First-principles data

Calculations on CrTa3S6 in P6322 with r²SCAN yield a g(EF) of 0.17 per eV per atom.
With r²SCAN, we obtain for PtPdTiSc in F-43m a g(EF) of 1.00 per eV per atom.
Calculations on Ca2ZnIn2 in C2/m with r²SCAN yield a g(EF) of 0.54 per eV per atom.
Calculations on Y4SiPTe2 in P2/m with r²SCAN+rVV10 yield a g(EF) of 0.28 per eV per atom.
Calculations on In3NiMgLa in Pmma with r²SCAN yield a g(EF) of 0.27 per eV per atom.
Calculations on Ga5FeU in P4/mmm with r²SCAN yield a g(EF) of 0.46 per eV per atom.
With r²SCAN, we obtain for Rh2Mg in Cm a g(EF) of 0.81 per eV per atom.
Calculations on SrLa2In6 in P6/mmm with r²SCAN yield a g(EF) of 0.53 per eV per atom.